Computed values

revPBE predicts that Nb₂Zr(010) surface (space group No. 69) (4.9 Å film) (remark: doubtful) has a density of states at the Fermi level of 1.743 states/eV per atom.
GGA-PBE predicts that a Cd dopant on an Al site (next to 8 Al, 1 Nb, 1 Ta and 2 Ti) in Al₉NbTaTi (space group No. 42) (1 in 27) has a lattice constant a of 5.460 Å, a lattice constant b of 8.643 Å, a lattice constant c of 16.42 Å, a mean distance from the doped site to its 12 nearest neighbours of 2.879 Å and a change in volume per atom of 1.153 %.
LDA predicts that AlCr₂B₂ MAB phase has a density of states within about 0.4 eV of the Fermi level of 0.512 states/eV per atom.
WC predicts that the (100) surface of Co2Al5 (space group C2/m) (12.6 Å film) has a density of states within about 0.2 eV of the Fermi level of 0.471 states/eV per atom.
PBE+D3 gives GeSi₂N₄(010) surface (space group No. 11) (5.9 Å film) an electron affinity of 4.58 eV.
LDA gives CaCu5-type Ni₅La (remark: doubtful: it includes the strain energy of another functional's geometry) a formation energy of -0.26 eV/atom. In experiments on it, the formation enthalpy is -159.1 kJ/mol, or -0.2748 eV/atom (298 K, HCl solution calorimetry).
GGA-PBEsol gives hexagonal close-packed Pb(0001) surface (11.7 Å film) (remark: doubtful: it includes the strain energy of another functional's geometry) a surface energy of 0.36 J/m2. Experimentally, Pb (Fm-3m) has a mean surface energy of 0.56 J/m² (generally measured just below the melting point).
GGA-PBE predicts that a neutral Hf vacancy (site 2 of 2) in ZrHf₃Se₈ (space group No. 12) (24-atom cell) (remark: doubtful: the moment doesn't fit the electron count, so bands are partly filled on this k-mesh) has a calculated gap between filled and empty levels of 0.000 eV.
PBE+D3(BJ) predicts that a Bi dopant on a Zr site in ZrTi₂S₆ (space group No. 164) (1 in 4) (remark: doubtful) has a lattice constant c of 16.63 Å.
LDA gives a B dopant on a Si site in 3C-SiC (1 in 27) a lattice constant a of 4.322 Å, a mean distance from the doped site to its 4 nearest neighbours of 1.746 Å and a change in volume per atom of -1.222 %.
MACE-MPA-0 (machine-learned potential) predicts that rutile MoO₂(001) surface (space group No. 136) (4.7 Å film) has a surface energy of 1.76 J/m2.
r²SCAN gives TiHfPb₂O₆ (space group No. 99) a volume of 13.4 Å³/atom.
r²SCAN predicts that a Bi dopant on a Te site (next to 2 Ga) in GaAlS₂Te (space group No. 44) (1 in 6) has a net spin moment of the cell of 1 μB and a largest spin moment on one atom of 0.408 μB.
SevenNet-l3i5 (machine-learned potential) predicts that AlYO₃(112̄0) surface (space group No. 167) (7.9 Å film) has a surface energy of 1.20 J/m2.
PET-OMat-S (machine-learned potential) gives the (010) surface of YAlGe (space group Cmcm) (5.2 Å film) a surface energy of 1.12 J/m2.
MACE-MPA-0 (machine-learned potential) gives a Pt dopant on a Fe site in CuNiFe (space group No. 156) (1 in 9) a substitution energy of -0.73 eV.
rSCAN gives neutral Ga on the As site in AlGaPAs (space group No. 25) (32-atom cell, from the pure elements) (remark: doubtful: it includes the strain energy of another functional's geometry) a formation energy of 3.04 eV.
LDA predicts that the (10-10) surface of InAlAs2 (space group P-3m1) (6.7 Å film) (remark: doubtful) has a density of states within about 0.2 eV of the Fermi level of 0.435 states/eV per atom.
GGA-PBEsol gives Al₂NiCo(100) surface (space group No. 4) (9.1 Å film) a work function of 4.62 eV.
LDA gives a 2D slab of SnHfS₂Se₂ (space group No. 6) (1 layer) (remark: doubtful) a work function of 6.03 eV.
LDA gives a neutral S vacancy in a sheet of In₂SeS (36-atom cell) an ionization energy of 5.98 eV.
LDA gives a film with its surfaces parallel to the (112̄0) planes of PdTe (about 10 Å thick, with Pt for the outermost Pd) a work function of 5.10 eV.
GGA-PBEsol predicts that a neutral O vacancy (site 2 of 2) in AlGaO₃ (space group No. 155) (40-atom cell, from the pure elements) has a formation energy of 6.24 eV.
GGA-PBEsol predicts that a neutral N vacancy (site 5 of 8) in GeSi₅N₈ (space group No. 6) (28-atom cell, from the pure elements) (remark: doubtful) has a formation energy of 5.46 eV.
r²SCAN gives V₂Si₃C₅ (space group No. 156) a density of states within about 0.4 eV of the Fermi level of 0.339 states/eV per atom, a spin polarisation near the Fermi level of 17.49 % and a largest spin moment on one atom of 0.201 μB.
HSEsol gives the (110) surface of NaLaO2 (space group I41/amd) (5.1 Å film) an ionization energy of 3.92 eV.
HSE06@PBE gives GeSi₂ (space group No. 44) (remark: doubtful: the k-points may have missed a band edge, or a crossing of bands) a calculated widest gap near the Fermi level of 1.155 eV and a calculated gap between filled and empty levels of 1.155 eV.
PBE+D3(BJ) gives a 2D slab of Mo₂SeS₃ (space group No. 8) (1 layer) an electron affinity of 4.03 eV.
SevenNet-l3i5 (machine-learned potential) gives a neutral Ni-on-Fe antisite in MnFeNi6 (space group Fm-3m) (32-atom cell, from the pure elements) a formation energy of 0.24 eV.
GGA-PBEsol gives a 2D slab of PtS₂ an electron affinity of 4.55 eV.
PBE+D3(BJ) predicts that a Cl dopant on a Se site (3-fold site) in Sb₂Se₃ (space group No. 62) (1 in 24) has a substitution energy of -0.27 eV.
PBE+D3(BJ) predicts that SnNbSe₂S₂ (space group No. 10) has a density of 5.322 g/cm³, a mean distance to the nearest neighbour of 2.556 Å, a lattice constant a of 5.749 Å, a lattice constant b of 3.545 Å, a lattice constant c of 6.639 Å and a β of the conventional cell of 90.35 °.